Computed values

Al6Te7Se in Pm by rev-vdW-DF2 → average distance d_avg from Se to the 3 nearest atoms 2.691 Å, average distance d_avg from Te to the 3 nearest atoms 2.756 Å
ordered Mg0.25Hg0.5Zn0.25Te in R3m by r²SCAN → E_f -0.48 eV per atom
PdCu2Se4 in Imma, Se_{Pd}^0 center, 28-atom cell, from the pure elements by r²SCAN+D3(BJ)-ATM → ΔE_f 1.67 eV
ordered Fe3Ga2Si1.5Ge2.5 in Amm2 by SevenNet-0 (machine-learned potential) → maximum zone-centre vibrational frequency of the computational cell 336.6 1/cm, formation energy referenced to the Cmcm phases of Fe3Ga2Si4 and Fe3Ga2Ge4 -2.168 meV atom⁻¹
ZrRh3Zn2 in P-3m1, (10-10) facet, 3.8 Å film by HSE03 (remark: doubtful) → density of electronic states g(E) within roughly 0.2 eV on either side of the Fermi level 0.555 states/eV per atom
VSnS4 in P2/c, S_{Sn}^0 center, 24-atom cell, from the pure elements by DFT-LDA (remark: doubtful: it includes the strain energy of another functional's geometry) → ΔE_f 1.82 eV
cementite-type Cr3C by MACE-MPA-0 (machine-learned potential) → mean atomic volume 9.6 Å³/atom
Hf3Ta2S6Se4 in Cm by rev-vdW-DF2 → computed band gap 0.00 eV